Formula  Space group  System  Functional  Result  lab value
hexagonal CuAuGa₂O₄  P6̄m2, #187  Cu vacancy, at the defect's most favorable μ limit  r2SCAN with HSE06 band edges  formation energy (EF = Eg/2) 0.23 eV  -
monoclinic CsOH  P2₁/m, #11  -  r2SCAN+rVV10  formation energy from the elements -1.4 eV atom⁻¹  CsOH (Cmcm): formation enthalpy -406.7 kJ/mol (298 K)